Calculated properties

Si at the Ge site of monolayer GeS in its puckered, phosphorene-type phase (free-standing) was studied in r2SCAN+rVV10 (remark: not checked against measurements), where its formation energy when neutral (from diamond-structure Si and diamond-structure Ge) equals 0.30 eV.

Within hybrid DFT (HSE06), W-site As in free-standing 2H-WS2 single layer (remark: not checked against measurements) is found to have a formation energy when neutral (from solid As and bcc W) of 6.00 eV.

Within rev-vdW-DF2, Ta on Se's site in free-standing monolayer 2H-WSe2 (remark: a lower bound, as the guest's own compounds aren't counted; not checked against measurements) is found to have a formation energy when neutral (W-rich, with Ta from bcc Ta) of 4.09 eV and a formation energy when neutral (Se-rich, with Ta from bcc Ta) of 4.83 eV.

Within rev-vdW-DF2, vanadium on In's site in free-standing monolayer InSe (remark: a lower bound, as the guest's own compounds aren't counted; not checked against measurements) is found to have a formation energy when neutral (In-rich, with V from bcc V) of 1.14 eV and a formation energy when neutral (Se-rich, with V from bcc V) of 0.26 eV.

free-standing 1T-PtSe2 monolayer with Mn at the Pt site was studied in r2SCAN+rVV10 (remark: not checked against measurements), where its formation energy when neutral (from α-Mn and fcc Pt) equals -0.69 eV.

Se-site Pb in free-standing 2H-MoSe2 single layer was studied in rev-vdW-DF2 (remark: a lower bound, as the guest's own compounds aren't counted; not checked against measurements), where its formation energy when neutral (Mo-rich, with Pb from fcc Pb) equals 1.61 eV and its formation energy when neutral (Se-rich, with Pb from fcc Pb) equals 2.54 eV.

Within rev-vdW-DF2, tungsten interstitial embedded in the layer of an unsupported 2H-MoS2 monolayer (remark: the same atoms are lower as another defect; not checked against measurements) is found to have a formation energy when neutral (from bcc W) of 4.75 eV.